Simulation summary

ZrO2:Sc (Pca2₁, 6.25% cation-site substitution, 1.56% of O sites vacant for charge balance) (in-plane cell vectors of the polar phase's (111) plane scaled by -1% biaxial strain, own orientation of lowest energy, one special quasi-random Zr30Sc2O63 cell) was studied in LDA (remark: not checked against measurements), where its energy relative to the polar Pca21 film equals -0.6 meV per formula unit.
monoclinic (P21/c) HfO2 (clamped to the polar phase's (111) plane at +2% biaxial strain, in its own lowest orientation) was studied in HSE06 on r2SCAN+rVV10 geometries (remark: not checked against measurements), where its energy relative to the polar Pca21 film equals -2.8 meV per formula unit.
Within HSE06 on r2SCAN+rVV10 geometries, tetragonal (P42/nmc) HfO2 with Ba on 3.12% of the cation sites and compensating vacancies on 1.56% of the O sites (clamped to the polar phase's (111) plane at +3% biaxial strain, in its own lowest orientation, one quasi-random Hf31BaO63 cell) (remark: the same calculation in r2SCAN+rVV10 missed its lab check; the tetragonal cell is distorted, and is tetragonal only on average) is found to have an energy relative to the polar Pca21 film of 15.9 meV per formula unit.
Within PBEsol, tetragonal ZrO2 (P42/nmc) (in-plane lattice fixed to the polar phase's (111) plane at 0% biaxial strain, most stable orientation of this phase) (remark: the same calculation in r2SCAN+rVV10 missed its lab check) is found to have an energy relative to the polar Pca21 film of 27.1 meV per formula unit.
monoclinic (P21/c) Hf0.5Zr0.5O2 with Ti on 6.25% of the cation sites (clamped to the polar phase's (001) plane at 0% biaxial strain, in its own lowest orientation, one quasi-random Hf15Zr15Ti2O64 cell) was studied in PBEsol (remark: not checked against measurements), where its energy relative to the polar Pca21 film equals -53.6 meV per formula unit.
antipolar o-Hf0.5Zr0.5O2 (Pbca) with Ce substituted at 6.25% of the cation sites (in-plane cell vectors of the polar phase's (001) plane scaled by +1% biaxial strain, own orientation of lowest energy, one special quasi-random Hf15Zr15Ce2O64 cell) was studied in r²SCAN (remark: not checked against measurements), where its energy relative to the polar Pca21 film equals -9.2 meV per formula unit.
Within LDA, polar orthorhombic ZrO2 with Si substituting for 6.25% of the cations (in-plane cell vectors of the polar phase's (111) plane scaled by 0% biaxial strain, own orientation of lowest energy, one special quasi-random Zr30Si2O64 cell) (remark: not checked against measurements) is found to have an energy relative to the polar Pca21 film of 0.0 meV per formula unit.
Within HSE06 on r2SCAN+rVV10 geometries, tetragonal (P42/nmc) ZrO2 with Ge on 6.25% of the cation sites (clamped to the polar phase's (001) plane at -2% biaxial strain, in its own lowest orientation, one quasi-random Zr30Ge2O64 cell) (remark: the same calculation in r2SCAN+rVV10 missed its lab check) is found to have an energy relative to the polar Pca21 film of -21.0 meV per formula unit.